[r²SCAN] Ti5TaC3 [C2/m] (remark: 48% if the elements aren't told apart): share of the equilibrium shape on its main form of face = 25 %